Simulation summary

Formula  Case  Functional  Remark  net GPC (Rh, 200 °C) [atoms/nm²]
Rh(C2H4)2(acac)/purge/H2O/purge cycle for thermal ALD of Rh on Rh(111)  doses: 10 Pa for 2 s then 100 Pa for 10 s, with 5 s purges, acac: acetylacetonate  a mean-field microkinetic model on r2SCAN+rVV10//rev-vdW-DF2 (worse than guessing on published processes)  this model missed its lab check; the model has no sink for the precursor's carbon, so any that stays limits growth; the slab's lower magnetic state isn't used; no growth of Rh, with solid C favoured; that may be false, as this functional puts deposition too far uphill  0.029